Na$_2$CuSb in Cmcm, orthorhombic (temperature: 600, bands: hse06, carriers: holes, doping: 19) was studied in strained cells' stresses (r²SCAN+rVV10), where its longitudinal modulus used as AMSET input equals 52 GPa.